DFT results

Formula & System & Theory & Remark & ⁶⁷Zn NQCC (C_Q) [MHz] \\
\hline
a-InGaZnO4 at a low density of 5.24 g/cm³ & Zn atom (bonded to 3 O at 1.80 to 2.04 Å), undefected host, quenched structure no. 6 & LAK on r²SCAN geometries & such values missed their lab check; a learned potential made the glass; the sign means little, as η is near 1 & -48.4 \\